| Compound | Case | Theory | Electron affinity [eV] |
|---|---|---|---|
| YPSe₄ | two-dimensional crystal | DFT-r2SCAN | 4.48 |